[harmonic transition-state theory on r2SCAN+rVV10//rev-vdW-DF2] reaction Ta(N(CH3)2)4(NH2)* + H* → Ta(N(CH3)2)3(NH2)* + HN(CH3)2* on N-terminated ε-TaN(10-11) (remark: the same calculation in rev-vdW-DF2 missed its lab check on barriers; a much lower path may exist): log10 k_fwd (s⁻¹ per site, unit coverages) at 200 °C = -19.0, log10 k_fwd (s⁻¹ per site, unit coverages) at 300 °C = -13.4, log10 k_fwd (s⁻¹ per site, unit coverages) at 400 °C = -9.4, log10 of the reverse rate constant in s⁻¹ at 300 °C, per site at unit coverages = -24.6